First-principles data

otherwise H-terminated Si(001)-(2×1) with rebonded SB steps, reaction SiH3Cl(g) → SiH2Cl* + H* (dissociative adsorption) at the two atoms of the upper terrace's last dimer (bare Si and bare Si), 4.73 nm² slab cell
functional: transition-state theory on r²SCAN+rVV10
remark: this method missed its lab check on barriers
base-10 logarithm of the per-site rate (s⁻¹, per free site) of barrier crossing from the gas at 1 Torr and 400 °C: 1.5
base-10 logarithm of the per-site rate (s⁻¹, per free site) of barrier crossing from the gas at 1 Torr and 600 °C: 1.6
base-10 logarithm of the per-site rate (s⁻¹, per free site) of barrier crossing from the gas at 1 Torr and 800 °C: 1.7
base-10 logarithm of the per-site rate (s⁻¹, per free site) of barrier crossing from the gas at 1 Torr and 1000 °C: 1.8
log10 of the rate constant in s⁻¹ from the adsorbed state at 400 °C: 9.1
log10 of the rate constant in s⁻¹ from the adsorbed state at 600 °C: 9.5